DFT results

crystal; space group; case; functional; remark; result
YAG (YAG); Ia3̄d; copper-for-aluminum substitution, Wyckoff 16a site, 6-fold coordinated by O, mean neighbour distance 1.92 Å; r2SCAN with HSE06 band edges; "the carriers may be the host's own; a charge may not be stable; this method missed its lab check"; maximum stable charge state 2 e
ordered Hf₀.₅Zr₀.₅O₂; P1̄; palladium-for-hafnium substitution, ordered alloy; hybrid DFT (HSE06); a further charge may be stable; "maximum stable charge state 0.00 e; lowest stable defect charge state -4 e"
tetragonal PbTiO3; P4mm; Ce on Ti's site; r2SCAN with HSE06 band edges; "a charge may not be stable; a further charge may be stable; not checked against measurements"; maximum stable charge state 2 e
orthorhombic silicon carbodiimide nitride; Aea2; tantalum-for-carbon substitution; DD-RSH-CAM; "a further charge may be stable; this method missed its lab check"; maximum stable charge state 2 e
InAl3As4; P-43m; Na on Al's site, an ordered alloy; DD-RSH-CAM; a further charge may be stable; "maximum stable charge state 0.00 e; lowest stable defect charge state -2 e"
luzonite Ga₀.₇₅Al₀.₂₅As; -; copper at an interstitial site, ordered alloy; hybrid DFT (HSE06); "a lower state may be missing; a charge may not be stable; a further charge may be stable; this method missed its lab check"; maximum stable charge state 1 e
cubic ordered AlSb₀.₁₂₅As₀.₈₇₅; F4̄3m; carbon-for-aluminum substitution, ordered-alloy host, Wyckoff position 16e, coordinated by 3 As and 1 Sb (mean bond length 2.49 Å); r2SCAN with HSE06 band edges; this method missed its lab check; maximum stable charge state 1 e
triclinic ordered GeSe₀.₂₅S₀.₇₅; P1̄; silicon-for-selenium substitution, ordered alloy; r2SCAN+rVV10 with HSE06 band edges; "a further charge may be stable; a charge may not be stable"; maximum stable charge state 4 e
cubic ordered Mg₀.₁₂₅Zn₀.₈₇₅Se; F4̄3m; ruthenium at an interstitial site, ordered alloy; hybrid DFT (HSE06); "a lower state may be missing; this method missed its lab check"; "maximum stable charge state 2 e; lowest stable defect charge state 0.00 e"
zinc blende ZnS; -; bismuth-for-sulfur substitution; r2SCAN with HSE06 band edges; this method missed its lab check; "maximum stable charge state 2 e; lowest stable defect charge state -1 e"
BN; F-43m; Pb on B's site; r2SCAN with HSE06 band edges; "a further charge may be stable; this method missed its lab check"; "maximum stable charge state 1 e; lowest stable defect charge state 0.00 e"
cubic ordered In₀.₂₅Al₀.₇₅P; P4̄3m; copper-for-aluminum substitution, ordered alloy; DD-RSH-CAM; this method missed its lab check; "maximum stable charge state 0.00 e; lowest stable defect charge state -2 e"